| Crystal | Symmetry | System | Functional | Remark | Result |
|---|---|---|---|---|---|
| barium dititanate | Pnma | uniaxially strained by +0.8% along [010] | r²SCAN | - | reciprocal of the direction-averaged inverse hole effective mass 3.241 m_0; strain energy E_s 0.415 meV atom⁻¹; uniaxial normal stress (compression negative) 1.320 GPa |
| Ag2SnCl6 | R-3 | (0001) biaxial strain, ε_∥ = -3%, ε_⊥ = 0 | mTASK | doubtful | reciprocal of the direction-averaged inverse hole effective mass 2.268 m_0 |
| SrGaSiH | P3m1 | (10-10) biaxial strain, ε_∥ = +2.4%, ε_⊥ = 0 | PBEsol | doubtful: two programs disagree under PBEsol | reciprocal of the direction-averaged inverse hole effective mass 0.542 m_0 |
| Mg4SSe3 | Pmm2 | - | HSE06 | doubtful | reciprocal of the direction-averaged inverse hole effective mass 0.872 m_0 |